Computed values

formula, functional, W-F internuclear distance to the outgoing ligand in the undissociated reactant [Å], total Mayer-Wiberg bond order to the leaving ligand, inverse compliance constant of the breaking bond [N/m], "Q_Bader(L), L = leaving ligand, reactant geometry [e]", unrelaxed electronic dissociation energy [kJ mol⁻¹]
gas-phase reaction WF3(OH)3 → WF2(OH)3 + F, PBE0-D3(BJ), 1.874, 0.70, 392, -0.65, 560